DFT results

## reactant complex for HfCl4 + Si(OCH3)(OSiH3)3 → Hf(OSi(OSiH3)3)Cl3 + CH3Cl in the gas phase, singlet; second reactant: a molecular model of a methoxy group; surface modeled: silica
PBE0-D3(BJ)//ωB97X-D3(BJ) results
remark: not checked against measurements
enthalpy minus the summed enthalpies of the isolated reactants, all at 298 K: -89.5 kJ/mol

## gas-phase Zn(C2H5)2···Al(CH3)3 adduct formed prior to ligand exchange to Zn(C2H5)(CH3) and Al(C2H5)(CH3)2, singlet state
PBE0-D3(BJ)//ωB97X-D3(BJ) results
remark: not checked against measurements
enthalpy minus the summed enthalpies of the isolated reactants, all at 298 K: -44.2 kJ/mol

## the product complex of the gas-phase ligand exchange SnCl4 + AlH(CH3)2 → SnHCl3 + Al(CH3)2Cl, singlet
r²SCAN-D4//ωB97X-D3(BJ) results
remark: not checked against measurements
enthalpy minus the summed enthalpies of the isolated reactants, all at 298 K: -152.0 kJ/mol

## intermediate formed when RhCl3 undergoes gas-phase ligand exchange with BH3 to yield RhHCl2 and BH2Cl, singlet, with both the reactant and the product bonds
ωB97M-V//ωB97X-D3(BJ) results
remark: not checked against measurements; a ground state's spin is unsure
enthalpy minus the summed enthalpies of the isolated reactants, all at 298 K: -126.4 kJ/mol

## product-side complex in the gas-phase protolytic ligand exchange WCl5 + N2H4 → W(NH2NH)Cl4 + HCl, multiplicity: doublet
r²SCAN-D4//ωB97X-D3(BJ) results
remark: not checked against measurements; strong spin-orbit coupling is left out
enthalpy minus the summed enthalpies of the isolated reactants, all at 298 K: -72.9 kJ/mol

## product complex (PC) for the abstraction VCl4(g) + SiH3(g) → VCl3(g) + SiH3Cl(g), on the triplet surface
r²SCAN-D4//ωB97X-D3(BJ) results
remark: not checked against measurements
enthalpy minus the summed enthalpies of the isolated reactants, all at 298 K: -183.2 kJ/mol

## the product complex of the gas-phase abstraction TaH3Cp2 + OH → TaH2Cp2 + H2O, doublet
r²SCAN-D4//ωB97X-D3(BJ) results
remark: not checked against measurements; strong spin-orbit coupling is left out
enthalpy minus the summed enthalpies of the isolated reactants, all at 298 K: -242.9 kJ/mol

## pre-reaction complex of the gas-phase addition MoO2F2 + N2H4 → MoO(NH2NH)(OH)F2, singlet state
PW6B95-D3(BJ)//ωB97X-D3(BJ) results
remark: not checked against measurements
enthalpy minus the summed enthalpies of the isolated reactants, all at 298 K: -93.5 kJ/mol

## entrance-channel complex of the gas-phase Al(C2H5)3 + CH3 → Al(C2H4)(C2H5)2 + CH4 abstraction, multiplicity: doublet
r²SCAN-D4//ωB97X-D3(BJ) results
remark: not checked against measurements
enthalpy minus the summed enthalpies of the isolated reactants, all at 298 K: -70.0 kJ/mol

## the product complex of the gas-phase oxygen transfer Ir(acac)(CO)2 + N2O → IrO(acac)(CO)2 + N2, singlet; acac: acetylacetonate
r²SCAN-D4//ωB97X-D3(BJ) results
remark: not checked against measurements; spin-contaminated
enthalpy minus the summed enthalpies of the isolated reactants, all at 298 K: 91.4 kJ/mol

## precursor complex for the gas-phase MoO2I2 + SiF2 → MoO2(SiF2I)I insertion, singlet state
r²SCAN-D4//ωB97X-D3(BJ) results
remark: not checked against measurements
enthalpy minus the summed enthalpies of the isolated reactants, all at 298 K: -40.8 kJ/mol

## the product complex of the gas-phase ligand exchange SiH2I2 + Al(CH3)3 → SiH2ICH3 + Al(CH3)2I, singlet
ωB97M-V//ωB97X-D3(BJ) results
remark: not checked against measurements
enthalpy minus the summed enthalpies of the isolated reactants, all at 298 K: -130.2 kJ/mol

## encounter complex in the gas-phase protolytic reaction of Zn(CH3)2 with N2H4 yielding Zn(NH2NH)(CH3) and CH4, singlet state
PBE0-D3(BJ)//ωB97X-D3(BJ) results
remark: not checked against measurements
enthalpy minus the summed enthalpies of the isolated reactants, all at 298 K: -36.7 kJ/mol

## the reactant complex of the gas-phase ligand exchange MoI4 + Si2H6 → MoHI3 + SiH3SiH2I, triplet
ωB97M-V//ωB97X-D3(BJ) results
remark: not checked against measurements
enthalpy minus the summed enthalpies of the isolated reactants, all at 298 K: -10.6 kJ/mol

## pre-reactive complex in the gas-phase reaction of TiF4 with (CH3)3CNH2 forming Ti((CH3)3CNH)F3 and HF, singlet state
PBE0-D3(BJ)//ωB97X-D3(BJ) results
remark: not checked against measurements
enthalpy minus the summed enthalpies of the isolated reactants, all at 298 K: -81.0 kJ/mol

## reactant complex of the gas-phase reaction MoO2Br2 + SiF(OH)(OSiH3)2 → MoO2(OSiF(OSiH3)2)Br + HBr, singlet; second reactant: a molecular model of a silanol beside a fluoride; surface modeled: silica
PW6B95-D3(BJ)//ωB97X-D3(BJ) results
remark: not checked against measurements
enthalpy minus the summed enthalpies of the isolated reactants, all at 298 K: -47.8 kJ/mol

## intermediate of the gas-phase oxidative addition Rh(C2H4)Cp + SiH2Cl2 → Rh(SiH2Cl)(C2H4)CpCl, off-path singlet with both the original and the newly formed bonds
r²SCAN-D4//ωB97X-D3(BJ) results
remark: not checked against measurements
enthalpy minus the summed enthalpies of the isolated reactants, all at 298 K: -72.7 kJ/mol

## the reactant complex of the gas-phase reaction Si(CH3)2(N(CH3)2)2 + Si(OH)(OSiH3)3 → Si(CH3)2(N(CH3)2)(OSi(OSiH3)3) + HN(CH3)2, singlet; second reactant: a molecular model of a lone silanol; surface modeled: silica
PBE0-D3(BJ)//ωB97X-D3(BJ) results
remark: not checked against measurements
enthalpy minus the summed enthalpies of the isolated reactants, all at 298 K: -53.8 kJ/mol

## reactant complex of the gas-phase protolysis MoOCl4 + (CH3)2NNH2 → MoO(CH3N(CH3)NH)Cl3 + HCl, singlet state
ωB97M-V//ωB97X-D3(BJ) results
remark: not checked against measurements
enthalpy minus the summed enthalpies of the isolated reactants, all at 298 K: -86.7 kJ/mol

## product complex of the gas-phase silylation ScCp2Cl + SiH4 → Sc(SiH3)Cp2 + HCl, singlet state
PBE0-D3(BJ)//ωB97X-D3(BJ) results
remark: not checked against measurements
enthalpy minus the summed enthalpies of the isolated reactants, all at 298 K: 141.6 kJ/mol

## reactant complex of the gas-phase reaction HfCpCl3 + Si(OH)(CH3)(OSiH3)2 → Hf(OSi(CH3)(OSiH3)2)CpCl2 + HCl, singlet; second reactant: a molecular model of a silanol beside a methyl; surface modeled: a low-k organosilicate
r²SCAN-D4//ωB97X-D3(BJ) results
remark: not checked against measurements
enthalpy minus the summed enthalpies of the isolated reactants, all at 298 K: -54.2 kJ/mol

## the reactant complex of the gas-phase reaction Hf(MeCp)2(CH3)2 + HOSiH2OSiH2OH → Hf(OSiH2OSiH2OH)(MeCp)(CH3)2 + MeCpH, singlet; path: direct proton transfer from the second OH; second reactant: a molecular model of a pair of neighbouring silanols; surface modeled: silica; MeCpH: 1-methylcyclopentadiene
r²SCAN-D4//ωB97X-D3(BJ) results
remark: not checked against measurements
enthalpy minus the summed enthalpies of the isolated reactants, all at 298 K: -29.8 kJ/mol

## an intermediate of the gas-phase ligand exchange HfCl4 + Al(C2H5)3 → Hf(C2H5)Cl3 + Al(C2H5)2Cl, singlet, with both the old and the new bonds
ωB97M-V//ωB97X-D3(BJ) results
remark: not checked against measurements
enthalpy minus the summed enthalpies of the isolated reactants, all at 298 K: -87.8 kJ/mol

## reactant complex of the gas-phase reaction Al(CH3CH(CH3)O)(CH3)2 + cyclo[OSiH2OSiH2] → Al(OSiH2OSiH2OCH(CH3)2)(CH3)2, singlet; second reactant: a molecular model of a siloxane ring of two Si; surface modeled: silica
PBE0-D3(BJ)//ωB97X-D3(BJ) results
remark: not checked against measurements
enthalpy minus the summed enthalpies of the isolated reactants, all at 298 K: -95.4 kJ/mol

## product complex of the gas-phase protolysis Pt(MeCp)(CH3)3 + HI → Pt(CH3)3I + MeCpH, singlet; MeCpH: 1-methylcyclopentadiene
PW6B95-D3(BJ)//ωB97X-D3(BJ) results
remark: not checked against measurements
enthalpy minus the summed enthalpies of the isolated reactants, all at 298 K: -53.5 kJ/mol

## reactant complex for gas-phase oxidative addition of HCl to Ru(CH2CHCHCH2)(CO)2 to give RuH(CH2CHCHCH2)Cl(CO)2, singlet state
r²SCAN-D4//ωB97X-D3(BJ) results
remark: not checked against measurements
enthalpy minus the summed enthalpies of the isolated reactants, all at 298 K: -40.5 kJ/mol

## product complex of the gas-phase ligand exchange Ni(CH2CHCH2)Cp + Si2H6 → NiHCp + CH2CHCH2SiH2SiH3, singlet state
ωB97M-V//ωB97X-D3(BJ) results
remark: not checked against measurements
enthalpy minus the summed enthalpies of the isolated reactants, all at 298 K: -47.8 kJ/mol

## reactant complex of the gas-phase ligand exchange Ru(Me-amd)2(CO)2 + Al(CH3)3 → Ru(Me-amd)(CH3)(CO)2 + Al(Me-amd)(CH3)2, singlet; Me-amd: N,N'-dimethylacetamidinate
ωB97M-V//ωB97X-D3(BJ) results
remark: not checked against measurements
enthalpy minus the summed enthalpies of the isolated reactants, all at 298 K: -106.3 kJ/mol

## an intermediate of the gas-phase ligand exchange BCl3 + AlI3 → BCl2I + AlClI2, singlet, with both the old and the new bonds
ωB97M-V//ωB97X-D3(BJ) results
remark: not checked against measurements
enthalpy minus the summed enthalpies of the isolated reactants, all at 298 K: -12.5 kJ/mol

## product complex for the gas-phase silylation reaction Rh(CH2CHCH2)3 + SiH2Cl2 → Rh(CH2CHCH2)2(SiHCl2) + CH3CHCH2, singlet state
r²SCAN-D4//ωB97X-D3(BJ) results
remark: not checked against measurements
enthalpy minus the summed enthalpies of the isolated reactants, all at 298 K: -102.7 kJ/mol

## reactant complex of the gas-phase reaction HfCp2Cl2 + Si(OH)(CH3)(OSiH3)2 → Hf(OSi(CH3)(OSiH3)2)Cp2Cl + HCl, singlet; second reactant: a molecular model of a silanol beside a methyl; surface modeled: a low-k organosilicate
PW6B95-D3(BJ)//ωB97X-D3(BJ) results
remark: not checked against measurements
enthalpy minus the summed enthalpies of the isolated reactants, all at 298 K: -44.9 kJ/mol

## an intermediate of the gas-phase insertion TiBr4 + SiH2 → Ti(SiH2Br)Br3, singlet, with both the old and the new bonds, off the path
PBE0-D3(BJ)//ωB97X-D3(BJ) results
remark: not checked against measurements
enthalpy minus the summed enthalpies of the isolated reactants, all at 298 K: -132.7 kJ/mol